First-principles data

crystal	symmetry	functional	remark	energy released on reaction with solid magnesium [eV per Mg atom]
TiNi4P2	P42/mnm	r2SCAN	the crystal is unstable	1.22